First-principles data

Formula  Symmetry  Functional  Bulk modulus B0 [GPa]
Al3CuNi3Si  R3, No. 146  r²SCAN  170
FeMoO4Cl  P4/nmm  r²SCAN+U+rVV10  47
Y3O3TeI  P4/nmm, No. 129  r²SCAN  40
Ni9Co  Cmcm, No. 63  r²SCAN  217